r²SCAN gives a (01-18) slab of CuZnSe2 in R3m (slab: large) a hydrogen adsorption energy calculated with the r²SCAN functional of -0.33 eV, a CO adsorption energy using the regularized-restored SCAN (r²SCAN) functional of -0.70 eV and an E_ads(H) − E_ads(CO) (r²SCAN) of 0.37 eV.

r²SCAN gives the (0001) surface of PdAuTl3 in P3m1 (slab: large) a hydrogen adsorption energy calculated with the r²SCAN functional of -0.07 eV, a CO adsorption energy using the regularized-restored SCAN (r²SCAN) functional of -0.84 eV and an E_ads(H) − E_ads(CO) (r²SCAN) of 0.77 eV.

r²SCAN gives a (001) slab of RhHfTe in P4/nmm (slab: large) a hydrogen adsorption energy calculated with the r²SCAN functional of -0.15 eV.

r²SCAN predicts that Ni5Zn3Ga2 in R-3m (slab: large) has a hydrogen adsorption energy calculated with the r²SCAN functional of -0.56 eV, a CH3 adsorption energy using the regularized-restored SCAN (r²SCAN) functional of 0.77 eV and an E_ads(H) − E_ads(CH3) (r²SCAN) of -1.34 eV.

r²SCAN predicts that a (001) slab of Ni2Au3Zn2Ga in P4/nmm has a hydrogen adsorption energy calculated with the r²SCAN functional of 0.26 eV, an oxygen adsorption energy calculated with the r²SCAN functional of 1.85 eV and a hydrogen adsorption energy minus oxygen adsorption energy with the r2SCAN meta-GGA functional of -1.59 eV.

r²SCAN gives the (010) surface of HfGeSi in Cmcm (slab: large) a hydrogen adsorption energy calculated with the r²SCAN functional of -0.17 eV.

r²SCAN gives a (10-14) slab of Fe15Co12Cu2Ga3 in R-3m a hydrogen adsorption energy calculated with the r²SCAN functional of -0.69 eV, a nitrogen adsorption energy calculated with the r²SCAN functional of -0.88 eV and a hydrogen adsorption energy minus nitrogen adsorption energy with the r2SCAN meta-GGA functional of 0.19 eV.

r²SCAN gives a (0001) slab of PtIn in P6/mmm a hydrogen adsorption energy calculated with the r²SCAN functional of -0.51 eV, a sulfur adsorption energy calculated with the r²SCAN functional of -0.74 eV and a hydrogen adsorption energy minus sulfur adsorption energy with the r2SCAN meta-GGA functional of 0.23 eV.

r²SCAN gives the (0001) surface of Co3Ni in P63/mmc (slab: large) a hydrogen adsorption energy calculated with the r²SCAN functional of -0.60 eV, an OH adsorption energy using the regularized-restored SCAN (r²SCAN) functional of -0.71 eV and an E_ads(H) − E_ads(OH) (r²SCAN) of 0.11 eV.

r²SCAN gives a (001) slab of praseodymium monosilicide in I4_1/amd (slab: large) a hydrogen adsorption energy calculated with the r²SCAN functional of -0.44 eV, a nitrogen adsorption energy calculated with the r²SCAN functional of -1.18 eV and a hydrogen adsorption energy minus nitrogen adsorption energy with the r2SCAN meta-GGA functional of 0.75 eV.

r²SCAN predicts that the (001) surface of Ni21Sn2B20 in I4/mmm (slab: large) has a hydrogen adsorption energy calculated with the r²SCAN functional of -0.54 eV, a sulfur adsorption energy calculated with the r²SCAN functional of -1.96 eV and a hydrogen adsorption energy minus sulfur adsorption energy with the r2SCAN meta-GGA functional of 1.42 eV.

r²SCAN gives a (001) slab of Ti2ZnBi in I4/mmm (slab: large) a hydrogen adsorption energy calculated with the r²SCAN functional of -0.75 eV.